We ran optB88-vdW on BiLaO4 (space group No. 15) (remark: doubtful: it includes the strain energy of another functional's geometry) and found that its formation energy is -2.1 eV/atom. We ran BEEF-vdW on Pb2Co2Ir2FeMn (space group No. 115) and found that its formation energy is 0.3 eV/atom. When SnPS3 (space group No. 148) is calculated with r2SCAN-L (remark: doubtful: it includes the strain energy of another functional's geometry), the formation energy is -0.4 eV/atom. We ran SevenNet-l3i5 (machine-learned potential) on SnZnGeO5 (space group No. 15) and found that its formation energy is -1.6 eV/atom. When Sn3Au2In2 (space group No. 139) is calculated with revTPSS (remark: doubtful: it includes the strain energy of another functional's geometry), the formation energy is -0.1 eV/atom. When AlLu3O6 (space group No. 36) is calculated with HSE06, the formation energy is -3.6 eV/atom. We ran r2SCAN on Hg3MgS2Se2 (space group No. 160) and found that its formation energy is -0.5 eV/atom. We ran r2SCAN on Ni3Mo (space group No. 47) and found that its formation energy is 0.0 eV/atom. When VSn4 (space group I-42m) is calculated with rMS-RPBEl (remark: doubtful: it includes the strain energy of another functional's geometry), the formation energy is 0.0 eV/atom. We ran rVV10 on RePtSe2Te2 (space group P-3m1) and found that its formation energy is 0.0 eV/atom. We ran HSE06 on Cu2SrBaO8 (space group No. 1) (remark: doubtful: it includes the strain energy of another functional's geometry) and found that its formation energy is -1.1 eV/atom. We ran PBEsol on Zr2VNiGe2 (space group P-4m2) and found that its formation energy is -0.7 eV/atom. We ran SevenNet-0 (machine-learned potential) on VTiZrN3 (space group No. 164) (ordered P-3m1 structure with 0% unlike-atom pairs) and found that its formation energy is -1.4 eV/atom. We ran PBEsol on Nb3VSi2Sn2 (space group No. 187) and found that its formation energy is -0.2 eV/atom. When OsRbF6 (space group No. 166) is calculated with MS-B86bl, the formation energy is -2.0 eV/atom. We ran TM on In8RhU2 (space group No. 123) (remark: not the ground state; doubtful: it includes the strain energy of another functional's geometry) and found that its formation energy is -0.2 eV/atom. We ran rev-vdW-DF2 on H2CdF4 (space group No. 12) and found that its formation energy is -1.8 eV/atom. When InRbAsH (space group No. 186) is calculated with RPA@r2SCAN, the formation energy is -0.4 eV/atom. We ran LDA on AlCs3F6 (space group No. 87) (remark: doubtful: it includes the strain energy of another functional's geometry) and found that its formation energy is -3.3 eV/atom. We ran vdW-DF-cx on BiNa2Rb (space group No. 59) (remark: doubtful: it relaxed to a cell whose proportions differ from the given one's by over 8%) and found that its formation energy is -0.4 eV/atom. When In3Se2S (space group P3m1) is calculated with rev-vdW-DF2, the formation energy is -0.5 eV/atom. When Fe2ZrGe (space group No. 225) is calculated with SevenNet-0 (machine-learned potential), the formation energy is -0.3 eV/atom. When Sr2Ca2Mg2P2BiSb (space group No. 8) is calculated with vdW-DF3-opt1 (remark: doubtful: it includes the strain energy of another functional's geometry), the formation energy is -1.0 eV/atom. When BiSb2Te4 (space group R-3m) is calculated with HSE06 (remark: doubtful: it includes the strain energy of another functional's geometry), the formation energy is -0.1 eV/atom.